* Hg$_5$MgLi [P4/mmm], wavelength: 250, thickness: 10: DFT (PBEsol) b* 1, chroma C* 1, solar absorptance of a flat surface 20 %, light transmittance τ$_v$ of a layer of thickness 10 nm under daylight illumination 22 %, energy width of the hyperbolic regime 0.00 eV, polarization-dependent reflectance difference (250 nm) 4 points
* La2SnS4 [I-42d]: r2SCAN+rVV10 formation enthalpy -1.91 eV atom⁻¹
* Zn$_2$BaO$_3$ [Cmc2$_1$]: DD-r2SCANH with spin-orbit coupling calculated energy band gap 4.60 eV
* TiAl3-type TlPd$_3$: r2SCAN meta-GGA D$_{calc}$ 13.16 g/cm3, decomposition energy (negative if stable) 6 meV per atom, cohesive energy E$_c$ 3.84 eV atom⁻¹, total DOS at the Fermi energy 0.33 per eV per atom
* Ba$_2$P$_2$Se$_6$ (barium hexaselenodiphosphate(IV)) [P2$_1$/c]: r2SCAN+rVV10 static relative permittivity 9.4
* AlCuLi [P-62m]: PBEsol, fully quasi-harmonic direction-averaged CLTE (PBEsol, full QHA, T = 300 K) 20.9 10⁻⁶/K
* Ga$_4$SrAs$_4$ [P-3m1], temperature: 300, grain: 50: Boltzmann equation in PET-MAD, on a structure that the potential relaxed and DFT didn't relative coherence contribution to the lattice thermal conductivity at 300 K (BTE, machine-learned potential) 1 %, fraction of the scattering of heat-carrying phonons arising from four-phonon (4ph) processes at 300 K in a Boltzmann transport calculation with a machine learning interatomic potential (MLIP) 7 %, cutoff MFP giving half of the total lattice thermal conductivity at 300 K by the BTE with a machine-learned force field 46.8 nm, lattice thermal conductivity along the a axis at 300 K from the Boltzmann transport equation with a machine learning interatomic potential 11.63 W/m-K, lattice thermal conductivity along the b axis at 300 K from the Boltzmann transport equation with a machine-learning potential 11.63 W/m-K, lattice thermal conductivity along the c axis at 300 K (BTE, MLIP) 8.44 W/m-K
* Sn$_2$BiLiTe$_4$ [C2/m]: r2SCAN+rVV10 average volume per atom 30.6 Å^3/atom
* Zr$_2$VO$_9$P [C2/m]: r2SCAN meta-GGA calculated smallest direct band-gap energy E$_g$,dir 3.41 eV
* LiInTe$_2$ (lithium indium ditelluride) [I4$_1$/amd]: r2SCAN+rVV10 formation enthalpy -0.63 eV atom⁻¹
* ZrAu2 [I4/mmm]: r2SCAN meta-GGA (remark: the magnetic order is undecided) largest site-resolved magnetic moment 0.22 μ_B, J$_s$ 0.00 T, magnitude of the spin polarisation P at the Fermi energy 0.0 %, energetic preference for ferromagnetism over the lowest-lying alternative ordering -1.3 meV per magnetic atom
* RhMg$_2$Si [F-43m]: r2SCAN meta-GGA magnetization M 0.00 μB per atom
* NaBBr4 [I-42m]: r2SCAN meta-GGA high-frequency dielectric constant ε$_∞$ 3.05
* RbSrBeF5 [P3m1]: r2SCAN meta-GGA D$_{calc}$ 3.97 g/cm3, decomposition energy (negative if stable) 88 meV per atom, cohesive energy E$_c$ 4.97 eV atom⁻¹
* elpasolite LaNaCs$_2$I$_6$: DFT-LDA TD-DFT reflectivity R at λ = 58.4 nm 4.3 %, TD-DFT reflectivity R at λ = 30.4 nm 0.10 %, inverse absorption coefficient α⁻¹ at 58.4 nm from time-dependent density functional theory 15.1 nm, inverse absorption coefficient α⁻¹ at 30.4 nm from time-dependent density functional theory 168.4 nm, optical penetration depth at 30.4 nm divided by that at 58.4 nm 11.1
* AlOsW [P4/nmm]: r2SCAN meta-GGA formation enthalpy -0.17 eV atom⁻¹